Simulation summary

Crystal  Case  Method  Remark  Isotropic HFCC of ²⁹Si [MHz]  Anisotropic ²⁹Si hyperfine constant b (A∥ = a + 2b) [MHz]
c-Si  point defect Fe_Si, charge 0, spin 2, about Cs symmetry, nucleus: Si with 3 Si at 2.34 to 2.36 Å and 1 Fe at 2.44 Å, 2.44 Å from the atom with the most spin  HSE  rough, as it's sensitive to the k-mesh; the isotropic part lacks core polarization  11.9  3.96